Calculated properties

LaCu3Zn2 intermetallic (#65) | r2SCAN | first-neighbor distance r(Cu–Cu): 2.54 Å | minimum copper–zinc bond distance d_min: 2.59 Å | minimum lanthanum–copper bond distance d_min: 3.01 Å